DFT results

Within rVV10, BiSbS2Te [No. 10] is found to have an electron effective mass m* of 0.20 m_0.

Within r2SCAN meta-GGA, RbK3SeSO6 [P3m1] is found to have an ω_max(Γ) of the simulation cell of 962.7 1/cm.